Simulation summary

With PBEsol on HSE06 geometries, we obtain for a Be–B defect pair (BeGa–BGa) in gallium nitride (charge 0, spin 1/2, about Cs symmetry, nucleus: Ga with 4 N at 1.92 to 2.01 Å, 2.01 Å from the atom with the most spin, mean of 2 alike) (remark: the isotropic part lacks core polarization) an A_iso(⁶⁹Ga) of -76.2 MHz and a b(⁶⁹Ga) (axial hf term, A∥ = a + 2b) of -1.29 MHz.